Calculated properties

orthorhombic Ga3In2Mg3 (Immm) was studied in r²SCAN, where its ρ equals 5.185 g/cm3, its average nearest-neighbor distance ⟨dNN⟩ equals 2.948 Å, its cell length a equals 4.228 Å, its unit cell dimension b equals 4.266 Å, its c equals 18.18 Å and its avg. NN distance at the Ga site (12 neighbors) equals 3.050 Å.